Computed values

- NiV2O6 (space group P-1): r²SCAN+U compression modulus 108 GPa